Compound; Symmetry; System; Functional; AIMD crystal volume at 700 K [A^3/atom]
orthorhombic LiSi11B6; Cmce; temperature: 700, phases: crystal; DFT-r2SCAN; 15.44